First-principles data

scandium silver silicide Sc2AgSi3 (No. 69); DFT (r2SCAN); ΔE_f: -0.48 eV per atom